First-principles data

According to r²SCAN, the (110) surface of Ge3O4 [P42/mbc] (ending in Ge over O) has an outward displacement of the outermost Ge atoms relative to the slab centre of -0.37 Å.

At the r²SCAN level, a (10-10)-oriented surface of YbAgSi [P-62m] (a half layer of YbAgSi termination above Ag) shows an outward displacement of the outermost Ag atoms relative to the slab centre of -0.31 Å, an outward displacement of the outermost Yb atoms relative to the slab centre of 0.01 Å and an outward displacement of the outermost Si atoms relative to the slab centre of -0.01 Å.

At the r²SCAN level, a (100)-oriented surface of Sr2SnS5 [P21212] (a half layer of Sr2S2 termination above S) shows an outward displacement of the outermost S atoms relative to the slab centre of -0.02 Å and an outward displacement of the outermost Sr atoms relative to the slab centre of -0.41 Å.

According to r²SCAN, a (001)-oriented surface of TiRhPtIn [I-4m2] (a half layer of RhPt termination above TiIn) has an outward displacement of the outermost Rh atoms relative to the slab centre of -0.37 Å and an outward displacement of the outermost Pt atoms relative to the slab centre of -0.34 Å.

At the r²SCAN level, a (101)-oriented surface of Ta2Co [I4/mcm] (Ta termination above Co) shows an outward displacement of the outermost Ta atoms relative to the slab centre of -0.16 Å.

According to r2SCAN+rVV10, the (210) surface of pyrite-type MgTe2 [Pa-3] (ending in half a plane of Mg over Te) has an outward displacement of the outermost Mg atoms relative to the slab centre of -1.28 Å.

According to r²SCAN, a (011)-oriented surface of CuAuF4 [P-1] (a half layer of Cu termination above F) has an outward displacement of the outermost Cu atoms relative to the slab centre of -0.81 Å.

According to r²SCAN, a (001)-oriented surface of SrSiS3 [C2/m] (SrS3 termination above 2 Si) has an outward displacement of the outermost S atoms relative to the slab centre of 0.09 Å and an outward displacement of the outermost Sr atoms relative to the slab centre of -0.27 Å.

At the r²SCAN level, the (101) surface of Zr2Te [Pnma] (ending in Zr over Zr and 2 Te) shows an outward displacement of the outermost Zr atoms relative to the slab centre of -0.35 Å.

At the r²SCAN level, a (130)-oriented surface of Sc4BiS2 [Cmcm] (Bi termination above Sc) shows an outward displacement of the outermost Bi atoms relative to the slab centre of 0.29 Å.

At the r²SCAN level, a (311)-oriented surface of ZnAl2S4 [Fd-3m] (a half layer of Al termination above 3 S) shows an outward displacement of the outermost Al atoms relative to the slab centre of -0.87 Å.

According to r2SCAN+rVV10, a (21-30)-oriented surface of wurtzite HgSe (HgSe termination above HgSe) has an outward displacement of the outermost Hg atoms relative to the slab centre of -0.98 Å and an outward displacement of the outermost Se atoms relative to the slab centre of 0.32 Å.

At the r²SCAN level, the (10-11) surface of NiAs-type RhBi [P63/mmc] (ending in half a plane of Rh over Bi) shows an outward displacement of the outermost Rh atoms relative to the slab centre of -2.40 Å.

According to r²SCAN, a (0001)-oriented surface of CaZnSi [P63/mmc] (a half layer of Ca termination above ZnSi) has an outward displacement of the outermost Ca atoms relative to the slab centre of -0.41 Å.

According to r²SCAN, a (111)-oriented surface of C15 ZrMo2 (a half layer of Mo termination above Zr) has an outward displacement of the outermost Mo atoms relative to the slab centre of -0.33 Å.

According to r²SCAN, a (100)-oriented surface of BaCaV2O7 [Pnma] (O termination above Ba) has an outward displacement of the outermost O atoms relative to the slab centre of 0.06 Å.

According to r²SCAN, the (001) surface of GaAlP2 [I-42d] (ending in half a plane of P over GaAl) has an outward displacement of the outermost P atoms relative to the slab centre of 0.00 Å.

At the r²SCAN level, a (10-1)-oriented surface of Sc6Se5S [C2/m] (Sc termination above Sc4Se5S) shows an outward displacement of the outermost Sc atoms relative to the slab centre of -0.45 Å.

At the r²SCAN level, a (001)-oriented surface of EuPdCd [Pnma] (Cd termination above Pd) shows an outward displacement of the outermost Cd atoms relative to the slab centre of -0.02 Å.

At the r²SCAN level, a (0001)-oriented surface of Sc4Pd2AuZn [R-3m] (a half layer of Au termination above Sc) shows an outward displacement of the outermost Au atoms relative to the slab centre of -0.31 Å.

At the r²SCAN level, a (110)-oriented surface of Y5Ge4 [Cmce] (a half layer of Y termination above Y and Ge) shows an outward displacement of the outermost Y atoms relative to the slab centre of -0.03 Å.

According to r²SCAN, a (0001)-oriented surface of Na2MgSn [P63/mmc] (Na termination above MgSn) has an outward displacement of the outermost Na atoms relative to the slab centre of -0.05 Å.

At the r²SCAN level, a (001)-oriented surface of Sr3Al2O6 [I4/mmm] (O termination above Sr) shows an outward displacement of the outermost O atoms relative to the slab centre of -0.01 Å.

At the r²SCAN level, the (110) surface of Cu4Si [I4/m] (ending in half a plane of Si over Cu) shows an outward displacement of the outermost Si atoms relative to the slab centre of -0.30 Å.

At the r²SCAN level, a (001)-oriented surface of Ce2Ni5B4 [C2/m] (a half layer of Ni termination above Ce) shows an outward displacement of the outermost Ni atoms relative to the slab centre of -0.16 Å.

At the r²SCAN level, a (10-10)-oriented surface of Nb2C [P-3m1] (Nb termination above C) shows an outward displacement of the outermost Nb atoms relative to the slab centre of -0.25 Å.

At the r²SCAN level, the (100) surface of PuOF [P4/nmm] (ending in PuOF over PuOF) shows an outward displacement of the outermost Pu atoms relative to the slab centre of -0.18 Å, an outward displacement of the outermost O atoms relative to the slab centre of -0.06 Å and an outward displacement of the outermost F atoms relative to the slab centre of -0.17 Å.

According to r²SCAN, the (100) surface of HfTiN2 [P4/mmm] (ending in half a plane of HfN over TiN) has an outward displacement of the outermost Hf atoms relative to the slab centre of -0.18 Å and an outward displacement of the outermost N atoms relative to the slab centre of -0.09 Å.

At the r²SCAN level, a (101)-oriented surface of stannite Cu2CdSnSe4 [I-42m] (a half layer of Cd termination above Se) shows an outward displacement of the outermost Cd atoms relative to the slab centre of -1.32 Å.

According to r²SCAN, a (0001)-oriented surface of β-Si3N4 (Si3N4 termination above Si3N4) has an outward displacement of the outermost Si atoms relative to the slab centre of -0.21 Å.

According to r²SCAN, a (100)-oriented surface of LaSb3O9 [Cmcm] (2 O termination above LaSb3O5) has an outward displacement of the outermost O atoms relative to the slab centre of 0.04 Å.

According to r²SCAN, a (103)-oriented surface of Magnéli phase V6O11 (a half layer of O termination above a half layer of O, 2 O and 2 O) has an outward displacement of the outermost O atoms relative to the slab centre of 0.01 Å.